Calculated properties

r2SCAN+rVV10 gives cubic BaSrBi₆ in Fm3̄m a bulk modulus K of 47 GPa.
HSE06 predicts that tetragonal TlGaTe₂ (thallium gallium telluride) in I4/mcm has a calculated minimum direct energy gap of 0.90 eV and a calculated Eg (with SOC) of 0.70 eV. Experiment gives it a band gap of 1.2 eV (indirect).
r²SCAN gives monoclinic LiRuO₃ in C2/c a mean atomic volume of 11 Å³ per atom.
r²SCAN predicts that the (112̄1) surface plane of trigonal Pd₃AgAu₅ in P31m has a surface energy per unit area of 1.1 J m⁻².
r²SCAN gives TaPtSi in Pnma a density ρ of 14.83 g/cc, an E_hull (compound itself excluded from the hull) of -34 meV per atom, a cohesive energy of 6.86 eV/atom and an electronic density of states at the Fermi level N(EF) of 0.48 per eV per atom.
r2SCAN+rVV10 predicts that triclinic TiGeF₆ in P1 has an EST (electron) of 1.53 eV and a depth of the electron polaron state below the conduction band minimum of 3.12 eV.
r2SCAN+rVV10 predicts that orthorhombic Bi₂OF₄ in Cmcm has a mean atomic volume of 15 Å³ per atom.
r²SCAN gives orthorhombic LiCuO₂ in Cmcm a bulk modulus K of 95 GPa.